Calculated properties

Formula	Space group	System	Theory	Remark	Result
SrZrO3	Pnma	Sr vacancy	r2SCAN with HSE06 band edges	further charges may be stable	ε(+2/−1) − Ev 0.73 eV; Ec − ε(+2/−1) 4.58 eV; ε(−1/−2) − Ev 1.02 eV; Ec − ε(−1/−2) 4.29 eV
delafossite AgInO2	R-3m	Ag on In's site	r2SCAN with HSE06 band edges	-	300 K emission peak width (FWHM) for capture of a CBM electron by the +1 charge state 0.35 eV
tetragonal ordered Mg0.9375Zn0.0625O	P4/mmm, No. 123	neutral Mg monovacancy, site 1b at 0 0 0.5, Mg-rich	DFT-r2SCAN	-	formation energy 8.26 eV
monoclinic BaCaGeS4	P2_1/m, No. 11	(10-1) slab, Ca termination above 3 S, from the bulk band edges	DFT-HSE06	-	ionization potential 5.16 eV
BaZn5	Cmcm	(100) surface, ending in Zn over Zn and Zn and, on the other side, ending in BaZn over Zn	DFT-r2SCAN	-	averaged surface energy E_surf 0.88 J m⁻²; average tensile surface stress (τ11 + τ22)/2 0.5 N/m
monoclinic Ca5GeSe6	C2/m, No. 12	(131) slab, Ca5GeSe6 termination above Ca5GeSe6	r2SCAN+rVV10	-	surface energy 0.52 J m⁻²
TbO(OH)	P21/m	(001) surface, ending in O over H, from the bulk band edges	DFT-HSE06	4f levels left out	E_vac − E_CBM -0.04 eV
orthorhombic ILaO9V2	Pbcm, No. 57	native O interstitial, in equilibrium with the phases into which the crystal would decompose	r2SCAN with HSE06 band edges	further charges may be stable	E_form (EF at midgap) 1.09 eV
monoclinic yttrium pentaphosphide	P2_1/m, No. 11	P-site O, site 4f at 0.29 0.53 0.4	r2SCAN with HSE06 band edges	-	number of unpaired electrons in the +1 charge state 0.00; number of unpaired electrons in the 0 charge state 1
Na2SrCd2	I4/mmm	neutral Sr vacancy, Sr-rich	DFT-r2SCAN	-	formation energy of the unrelaxed defect 2.09 eV
hexagonal MgNa2Sn	P6_3/mmc, No. 194	(0001) slab, Na termination above MgSn, from the bulk band edges	DFT-HSE06	-	ionization potential 2.41 eV
cubic boron monoarsenide	-	As antisite on the B site	DFT-r2SCAN	-	ε(+2/+1) − Ev 0.47 eV; ε(+1/0) − Ev 0.94 eV